compound; symmetry; case; functional; remark; result
YCuAl; P-62m; -; r²SCAN; -; "exothermicity of reaction with solid S 4.02 eV per S atom; mass of S taken up in step 1 relative to initial sample mass 10.7 %"
ZrCu2P2; P-3m1, No. 164; species: S, start: crystal; GGA-PBEsol; -; "exothermicity of reaction with solid S 0.89 eV per S atom; mass of S taken up in step 1 relative to initial sample mass 11.4 %"
FeCo7; Im-3m, No. 229; -; r²SCAN; -; "exothermicity of reaction with solid S 1.03 eV per S atom; mass of S taken up in step 1 relative to initial sample mass 38.8 %"
YCuPb; P63mc; -; r²SCAN; the crystal is unstable; exothermicity of reaction with solid S 3.07 eV per S atom